gas-phase reaction Ni(CH2CHCH2)Cp → Ni(CH2CHCH2) + Cp
functional: r²SCAN-D4//PBE0-D3(BJ)
remark: not checked against measurements
molar reaction enthalpy at 298 K: 408.0 kJ/mol